Simulation summary

| Crystal | System | Functional | Remark | Result |
|---|---|---|---|---|
| bare rutile SnO2(110) | etch step *OH + *OH → *O + H2O(g) (H2O forming from OH and a neighbouring OH; once the site has reacted with 2 HF), 1.29 nm² cell | RPBE//r2SCAN+rVV10 | not checked against measurements; a better way to the gas may need less; sensitive to the slab's thickness; the initial surface may have a lower form | effective activation energy E_a,eff (largest rise from any state to any subsequent state, desorption included) 2.61 eV |
| CuCl(110) | ligand transfer Cl* + Sn(acac)2 → acac* + SnCl(acac), which hands acac to a top Cu atom (originally bonded to 3 Cl), lateral cell area of 1.60 nm² | r2SCAN+rVV10 | this method missed its lab check on barriers; a higher saddle may lie on the way; a lower path may exist; the product has a lower form; the saddle may be that of another motion; the whole slab distorted, so it may not be the real surface | E_a,overall (largest rise from any state to a later one, incl. desorption) 2.25 eV |
| Si(100)-(2×1), with one H on each dimer atom | reaction Si-H* + Al(acac)3 → Si-Al(acac)2* + Hacac (ligand exchange on a hydrogen-ended surface), 1.18 nm² cell | r2SCAN+rVV10 | not checked against measurements; crowded by its periodic images; includes a rearrangement after desorption | overall ΔE‡ including the desorption step (greatest rise from any state to any that follows it) 2.44 eV |
| (0001)-oriented beta-Si3N4 with surface concentrations of 6.0 NH2/nm2 and 6.0 NH/nm2 | reaction N-SiHCl2* + H → N-SiCl2* + H2 (hydrogen abstraction by a radical; following N-H* + SiHCl3 → N-SiHCl2* + HCl; the grafted Si is bonded to one NH of the surface), periodic cell with a 1.50 nm² cross section | rev-vdW-DF2//r2SCAN+rVV10 | not checked against measurements; no saddle was found | overall ΔE‡ including the desorption step (greatest rise from any state to any that follows it) 0.05 eV |
| phosphorus ingress at the Ni/Si-terminated (111) face of NiSi | b < a < c, P coverage 1.3 nm⁻², from the lowest-energy adsorption site to the lowest-energy site at depth ≤ 2.15 Å | rev-vdW-DF2 | not checked against measurements; the saddle leads to a state with a displaced host atom | overall activation energy (no ZPE) 3.44 eV; shift in activation energy due to zero-point vibrations 0 eV |
| hydroxylated m-HfO2(001) [7.6 bridging OH nm⁻²] | etch step *Hf + *OH + HF(g) + HF(g) → *Hf-F + HF(g) + H2O(g) (HF turning OH into H2O, with a second HF as the proton's relay), lateral cell area of 1.06 nm² | r2SCAN+rVV10 | not checked against measurements; a better way to the gas may need less; no saddle was found; the barrier from the intact adsorbed state is unknown | E_a,overall (largest rise from any state to a later one, incl. desorption) 2.05 eV |
| F-terminated α-Al2O3(0001) (10.2 F/nm²) | ligand transfer F* + AlCl(CH3)2 → CH3* + AlFCl(CH3), which hands CH3 to a top Al atom (originally bonded to 2 O and 2 F), lateral cell area of 1.37 nm² | r2SCAN+rVV10 | this method missed its lab check on barriers; a higher saddle may lie on the way; a more strongly bound state lies off this path; the starting site has a lower form | E_a,overall (largest rise from any state to a later one, incl. desorption) 1.38 eV |
| m-ZrO2(-111) surface hydroxylated with 4.5 bridge-bonded OH per nm² | reaction O-Hf(C5H5)(NMe2)2* + H2O → O-Hf(C5H5)(NMe2)(OH)* + HNMe2 (co-reactant's ligand exchange; following O-H* + HfCp(NMe2)3 → O-Hf(C5H5)(NMe2)2* + HNMe2; the grafted Hf is bonded to two O of the surface), 1.33 nm² slab cell | HSE06-D3(BJ)//r2SCAN+rVV10 | r2SCAN+rVV10 missed its lab check on barriers; a higher saddle may lie on the way; the barrier may be largely the molecule's release from another site; the path ends above the lowest product, and the step's own rise may be far lower | E_a,overall incl. desorption (largest energy increase from any state to a later one) 0.97 eV |
| B diffusing outward at the Ru(10-10) surface | 1.4 B atoms/nm², from the lowest-energy site at a depth of 2.15–4.3 Å to the lowest-energy site within 2.15 Å below the surface | BEEF-vdW on rescaled rev-vdW-DF2 geometries | not checked against measurements | overall activation energy (no ZPE) 1.86 eV |
| H-terminated Ge(111) with one H per top-layer Ge atom | etch step (*Ge)Ge(OH)3 + H(g) → *Ge• + GeH(OH)3(g) (H• breaking the last Ge-Ge back bond), lateral cell area of 1.25 nm² | RPBE//r2SCAN+rVV10 | r2SCAN+rVV10 missed its lab check on barriers; no saddle was found; semilocal DFT tends to lower or remove radicals' barriers | E_a,overall (largest rise from any state to a later one, incl. desorption) 0.00 eV |
| outward diffusion of S at the Si-terminated MnP-type RhSi(011) surface | axes b < a < c, 1.3 S atoms/nm², from its most stable site 2.15 to 4.3 Å deep to that up to 2.15 Å deep | BEEF-vdW on rescaled rev-vdW-DF2 geometries | not checked against measurements; a whole plane shifted sideways, so it may depend on the slab's size; a lower route may have been missed; the saddle leads to a state with a displaced host atom | overall activation energy (no ZPE) 1.66 eV |
| fluorinated (10-10)-oriented wurtzite ZnO, fluorine areal density 11.9×10¹⁴ cm⁻² | ligand transfer F* + SiCl2(CH3)2 → Cl* + SiFCl(CH3)2, which hands Cl to a top Zn atom (originally bonded to 4 F and 1 O), lateral cell area of 1.34 nm² | RPBE//r2SCAN+rVV10 | r2SCAN+rVV10 missed its lab check on barriers; a higher saddle may lie on the way; a more strongly bound state lies off this path; the surface is metastable, as it has a lower form | E_a,overall (largest rise from any state to a later one, incl. desorption) 1.10 eV |
| a-InGaZnO4 (6.9 OH/nm²) | reaction O-H* + W(NtBu)2(NMe2)2 → O-W(NtBu)2(NMe2)* + HNMe2 (first ligand exchange), periodic cell with a 1.16 nm² cross section | rev-vdW-DF2//r2SCAN+rVV10 | r2SCAN+rVV10 missed its lab check on barriers; one patch of a glass that a learned potential made | overall ΔE‡ including the desorption step (greatest rise from any state to any that follows it) 0.59 eV |
| amorphous HfOF2 | ligand transfer F* + Al(CH3)3 → CH3* + AlF(CH3)2, which hands CH3 to a top Hf atom (originally bonded to 6 F), lateral cell area of 1.39 nm² | rev-vdW-DF2//r2SCAN+rVV10 | r2SCAN+rVV10 missed its lab check on barriers; a higher saddle may lie on the way; a more strongly bound state lies off this path; one site of one small amorphous model; the barrier may be largely the molecule's release from another site | E_a,overall (largest rise from any state to a later one, incl. desorption) 1.73 eV |
| bare IrO2(110) | etch step *OH + *OH → *O + H2O(g) (H2O forming from OH and a neighbouring OH; once the site has reacted with 2 HCl), 1.20 nm² cell | rev-vdW-DF2//r2SCAN+rVV10 | not checked against measurements; a better way to the gas may need less; a structure isn't fully relaxed; its electronic state is in doubt; the initial surface may have a lower form | E_a,overall (largest rise from any state to a later one, incl. desorption) 3.29 eV |
| θ-phase TaN(0001) with one monolayer of NH occupying the lattice sites of the next N layer | reaction N-Ta(NtBu)(NEt2)2* + NH2 → N-Ta(NtBu)(NEt2)(NEtCHMe)* + NH3 (hydrogen abstraction by a radical; following N-H* + Ta(NtBu)(NEt2)3 → N-Ta(NtBu)(NEt2)2* + HNEt2; the grafted Ta is bonded to one N of the surface), 0.89 nm² slab cell | r2SCAN+rVV10 | not checked against measurements; its electronic state is in doubt; the path ends above the lowest product, and the step's own rise may be far lower | E_a,overall incl. desorption (largest energy increase from any state to a later one) 0.20 eV |
| inward diffusion of F at the Si/Ti-terminated Ti5Si3(0001) surface | the most weakly bound atom of an adsorbed layer of 10.4 F atoms/nm² (5 per cell), with the others left on the surface, from its most stable site up to 2.15 Å deep to that 2.15 to 4.3 Å deep | BEEF-vdW on rescaled rev-vdW-DF2 geometries | not checked against measurements | overall activation energy (no ZPE) 1.43 eV |
| α-cristobalite SiO2(101) surface with 4.9 single silanols/nm² | etch step (*O)3Si(NH2) + HF(g) + H2O(g) → (*O)2SiF(NH2) + *OH + H2O(g) (HF breaking the Si-O back bond, with H2O as the proton's relay), periodic slab with a lateral area of 1.63 nm² | r2SCAN+rVV10 | this method missed its lab check on barriers; a better way to the gas may need less; a proton is already shared or passed in the adsorbed state; other bonds change too | effective activation energy E_a,eff (largest rise from any state to any subsequent state, desorption included) 1.81 eV |
| Si diffusion toward the bulk at the (100) face of Ni in its ferromagnetic state | 1.8 Si nm⁻², incorporation from the most stable surface site into the most stable subsurface site (2.15–4.3 Å deep) | r2SCAN+rVV10 on rescaled rev-vdW-DF2 geometries | not checked against measurements; the saddle leads to a state with a displaced host atom | overall activation energy (no ZPE) 3.82 eV |
| hydroxylated bixbyite Y2O3(111), OH_br density = 3.1 nm⁻² (br = bridging) | reaction O-H* + TiCl4 → O-TiCl3* + HCl (first ligand exchange), 1.94 nm² slab cell | ωB97M-V//r2SCAN+rVV10 | r2SCAN+rVV10 missed its lab check on barriers; a lower path may exist; other bonds change too | E_a,overall incl. desorption (largest energy increase from any state to a later one) 1.11 eV |
| RuAl(110) with 4.0 F per nm² on its terrace | etch step *RuF3 + *F → RuF4(g) (the Ru is an adatom, and takes F from the terrace), 1.00 nm² cell | RPBE//r2SCAN+rVV10 | not checked against measurements; its electronic state is in doubt; r2SCAN+rVV10's magnetism here may be an artefact; the open-shell product is less sure | E_a,overall (largest rise from any state to a later one, incl. desorption) 3.98 eV |
| fluorinated β-Ga2O3(010), with 11.6 F per nm² | ligand transfer F* + AlH(CH3)2 → H* + AlF(CH3)2, which hands H to a top Ga atom (originally bonded to 3 F and 2 O), 1.37 nm² cell | RPBE//r2SCAN+rVV10 | r2SCAN+rVV10 missed its lab check on barriers; a lower path may exist; a more strongly bound state lies off this path; the surface is metastable, as it has a lower form | E_a,overall (largest rise from any state to a later one, incl. desorption) 0.48 eV |
| inward diffusion of N at the Cu(110) surface | 1.8 N atoms/nm², from its most stable site on the surface to that up to 2.15 Å deep | r2SCAN+rVV10 on rescaled rev-vdW-DF2 geometries | the same calculation in rev-vdW-DF2 missed its lab check | overall activation energy (no ZPE) 0.77 eV |
| bare GaP(110) | etch step (*P)2(*PBr)GaBr → the surface without it + GaBr(g) (GaBr leaving; once the site has reacted with 1 Br2), 1.25 nm² cell | rev-vdW-DF2//r2SCAN+rVV10 | not checked against measurements; a spin crossing wasn't calculated; it's only for a move to another site; the saddle may be that of another motion | E_a,overall (largest rise from any state to a later one, incl. desorption) 2.51 eV |
| hydroxylated bixbyite In2O3(111), OH_br density = 3.4 nm⁻² (br = bridging) | reaction O-H* + InMe3 → O-InMe2* + CH4 (first ligand exchange), 1.78 nm² slab cell | rev-vdW-DF2//r2SCAN+rVV10 | r2SCAN+rVV10 missed its lab check on barriers; the path ends above the lowest product, and the step's own rise may be far lower | E_a,overall incl. desorption (largest energy increase from any state to a later one) 0.65 eV |